Calculated properties

1. atomic O coadsorbed with 6.3 preadsorbed Br atoms per nm² on Mo(321), 1.11 nm² cell: optB88-vdW//rev-vdW-DF2 (remark: the same calculation in rev-vdW-DF2 missed its lab check on clean surfaces) formation energy with H₂O(g) and H₂(g) as reference states -1.48 eV, adsorption energy penalty vs. the clean surface (positive = weaker binding) 0.41 eV
2. aqueous reaction Hf(OH)₃-NHHf(OH)₃ + F⁻ (Hf–N cleavage, cluster model of an oxidized Hf nitride surface), 3 further explicit waters, etchant at 1 mol/L, a path on which the metal first binds the new group: ωB97M-V/SMD//B3LYP-D4 (remark: this method missed its lab check; includes the metal's uptake of water; the metal may hold too few waters; forms with a further bridge, which can be much lower, were left out) ΔG of TS2 vs. separated reactants (Hf–N cleavage, 25 °C) -136.1 kJ/mol
3. amorphous Si₂N₂O surface bearing 1.7 NH₂ groups, 3.4 OH groups and 3.4 NH groups per square nanometer, etch step (*N)(*O)2Si(OH) + H2O(g) + H2O(g) → (*O)2Si(OH)2 + *NH + H2O(g) (H2O breaking the Si-N back bond, with a second H2O as the proton's relay), at the Si that starts bonded to O at 1.62, O at 1.63, O at 1.63 and N at 1.71 Å, whose 1.71 Å bond breaks, 1.18 nm² cell: r2SCAN+rVV10 (remark: its edge-sharing tetrahedra may be unusually reactive; one patch of a glass that a learned potential made; one site of one small amorphous model; the surface is metastable, as it has a lower form) zero-point contribution to ΔE_rxn from separated reactants to separated products 0.13 eV
4. Zn₀.₆₇Mg₀.₃₃O (wurtzite), Ga content 4.17% of cation sites, compensating cation vacancies 2.08% of cation sites, stress-free, one quasi-random Zn29Mg16Ga2O48 cell: r2SCAN+rVV10 (remark: not checked against measurements) stiffened longitudinal acoustic velocity along c 6.65 km s⁻¹
5. the aqueous cleavage of the Ge-Si bond of GeH(SiH3)2-SiH3 (a cluster model of SiGe) by F⁻ with NH4⁺, 3 further explicit waters, etchant at 1 mol/L, its parts already together, direct path with no adduct: ωB97M-V/SMD//B3LYP-D4 (remark: this method missed its lab check) G_rel of the reactant complex (RC) at 25 °C, with the infinitely separated reactants set to zero 27.6 kJ/mol, Gibbs energy of the first transition state relative to the separated reactants (Ge-F forms, Ge-O forms and Ge-Si breaks, 25 °C) 174.7 kJ/mol, G_rel of the intermediate after bond scission and attachment of a new group to the center (25 °C, reference: separated reactants) 172.2 kJ/mol, relative free energy of the second transition structure (H transfer) at 25 °C, with the sum of the isolated reactants set to zero 172.3 kJ/mol, free energy of the product complex with respect to the isolated reactants at 25 °C 51.5 kJ/mol
6. baddeleyite-type hafnia, Zr–Sn complex (Zr_Hf–Sn_Hf), charge -1, spin 1/2, about C1 symmetry, nucleus: O with 3 Hf at 2.11 to 2.20 Å and 1 Sn at 2.36 Å, 2.36 Å from the atom with the most spin: DFT-HSE06 (remark: this charge is never the stable one) ¹⁷O Fermi contact term -50.9 MHz, electron–nuclear dipolar coupling constant T for ¹⁷O (A∥ = A_iso + 2T) -7.48 MHz, nuclear quadrupole coupling constant of ¹⁷O -0.71 MHz, asymmetry of the EFG tensor 0.77, net unpaired spin inside the atomic Voronoi polyhedron 0.062 electrons, integrated s spin density inside the atomic PAW sphere 0.006 electrons
7. phosphorus vacancy in the vicinity of the interface between a pseudomorphic In₀.₅Ga₀.₅As layer and InP(001), 2.3 Å into the InP from interface 1, at a site bonded to 4 In, Fermi level at the VBM of In0.5Ga0.5As, against black P: DFT-HSE06 (remark: one site in one model; not checked against measurements) formation energy of the defect with charge q = +3 2.76 eV, formation energy of the defect with charge q = +2 2.75 eV, formation energy of the defect with charge q = +1 2.28 eV, formation energy of the defect with charge q = 0 2.94 eV, formation energy of the defect with charge q = -1 3.45 eV
8. single adsorbed antimony atom on the uncovered (100) facet of c-TaN in its distorted geometry: rev-vdW-DF2 (remark: a soft, vacancy-free slab, unlike the real crystal) nearest Ta neighbor distance in the transition-state geometry of the most favorable hop 2.89 Å, z_TS − z_top(clean) for the lowest-barrier hop 2.09 Å, Bader charge at the transition state for the most favourable hop -0.41 e, abs(μ_spin) on the adatom (Hirshfeld, easiest-hop saddle) 0.00 μB
9. Si dangling bond with three Si back-bonds in the near-interface region of Si(001) covered by SiO₂, model 3, 0.8 Å into the Si from interface 2, total charge 0, reaction: Si• + HF → Si-F + H: HSE06 + transition-state theory with a kT/h prefactor (remark: one path at one site in one model; the released atom ends up bonded, not free; not checked against measurements) log10(k_forward [s⁻¹]), ZPE included, at 125 °C 1.3, log10(k_forward [s⁻¹]), ZPE included, at 400 °C 6.3
10. amorphous gallium-zinc oxide (5:1 Ga:Zn), Ga atom (neighbours O at 1.83, 1.86 and 2.02 Å; H at 1.95 Å; nearest metal Ga at 2.59 Å; 1.85 Å from the defect) with the most spin in its sphere at an O vacancy holding one H (charge 0; as H on metal; the missing O was bonded to 3 Ga; nearest metals Ga at 1.8 Å, Ga at 1.9 Å, Ga at 2.5 Å, Ga at 3.0 Å and Zn at 3.0 Å): DFT-r2SCAN (remark: a learned potential made the glass; this form is never the stable one in HSE06) local s spin magnetization inside the PAW sphere 0.077 electrons, p contribution to the atom's net spin in its projector augmented-wave (PAW) sphere 0.098 electrons, local d spin magnetization in the PAW sphere 0.013 electrons
11. MoCl₅ adsorbed on a bare AlN(101̄0) slab, coverage 1.08 per nm², intact: HSE06-D3//r2SCAN+rVV10 (remark: not checked against measurements; partly dissociated, with a bond stretched by over 18%; at best metastable, as a reacted form is lower in r2SCAN+rVV10) adsorption energy (negative if bound) -6.61 eV
12. rutile-phase GeO₂ (space group P42/mnm) with 2.08% of the O atoms replaced by H (1.5×10²¹ cm⁻³), periodic array of neutral dopants, at the undoped r2SCAN lattice, no spin-orbit coupling: TASK on r2SCAN geometries (remark: the same calculation in HSE06 missed its lab check; dopant states pin the Fermi level, so the carrier count is an estimate) calculated Δ(E_C − E_V) on doping for the host-like band edges 0.253 eV